{"compound": "wurtzite BeO", "space_group": "P63mc", "system": "P_O center, 1 × 10²⁰ cm⁻³ neutral defects, each with 1 unpaired spin", "method": "r2SCAN + T-matrix and Boltzmann transport", "remark": "this method missed its lab check; leaves out scattering by the defect's spin or reorientation; the change in the bonds probably reaches beyond the atoms calculated", "mean phonon-defect scattering rate (3 THz) [ns⁻¹]": 15, "mean phonon-defect scattering rate (4 THz) [ns⁻¹]": 90, "mean phonon-defect scattering rate (6 THz) [ns⁻¹]": 240, "mean phonon-defect scattering rate (8 THz) [ns⁻¹]": 270, "mean phonon-defect scattering rate (12 THz) [ns⁻¹]": 140, "mean phonon-defect scattering rate (16 THz) [ns⁻¹]": 150}
{"compound": "the reaction CH3NH2* → CH3* + NH2* on Si-terminated CoSi2(111)", "method": "RPBE//rev-vdW-DF2", "remark": "not checked against measurements", "reaction energy (each species adsorbed separately) [eV]": -0.52}